crystal & space group & functional & result \\
\hline
orthorhombic MnNiGe & - & DFT (r2SCAN) & NN Ni–Ge separation 2.33 Å; NN Mn–Ge separation 2.56 Å \\
CsMnBr2Cl & P4/mmm & r²SCAN+U+rVV10 & average manganese spin moment with its induced spin polarisation included 5 Bohr magnetons \\